compound, symmetry, case, method, result, experimental value
Cs2NaVCl6, Fm-3m, -, r²SCAN+rVV10, density 3.41 g/cm³; energy above competing phases -18 meV/atom; cohesive energy 3.68 eV/atom, -
MnO2, I4/m, -, r²SCAN, density 4.32 g/cm³; energy above competing phases 15 meV/atom; cohesive energy 4.96 eV/atom, "density = 4230 kg/m³ (cryptomelane, α); MnO2 (phase not stated): cohesive energy = 1299.1 kJ/mol (298.15 K, atomisation enthalpy at 298 K)"
TlBa2O3F, "P4/nmm, #129", -, r²SCAN, density 7.04 g/cm³; energy above competing phases 17 meV/atom; cohesive energy 4.63 eV/atom, -
V4SeS8I4, "P4/nmm, #129", -, r²SCAN+rVV10, density 3.60 g/cm³; energy above competing phases 20 meV/atom; cohesive energy 3.85 eV/atom, -
BeAlB, F-43m, -, r²SCAN+rVV10, density 2.57 g/cm³; cohesive energy 4.73 eV/atom; states at Fermi level 0.015 per eV per atom, -
spodiosite-type Ca2CrO4Cl, -, -, r²SCAN+U, density 3.17 g/cm³; energy above competing phases -23 meV/atom, -
NbNiB2, "Pnma, #62", no spin, r²SCAN, density 7.52 g/cm³; cohesive energy 6.54 eV/atom; states at Fermi level 0.23 per eV per atom, -
TaV2C2, "P6_3/mmc, #194", no spin, r²SCAN, density 9.21 g/cm³; cohesive energy 7.05 eV/atom; states at Fermi level 0.659 per eV per atom, -